Simulation summary

Crystal, Symmetry, Method, Remark, Density of states N(E) averaged over approximately E_F ± 0.2 eV [states/eV per atom]
Au4 In2 Sb1 Sn1, I4/mmm, DFT (PBEsol), doubtful, 0.323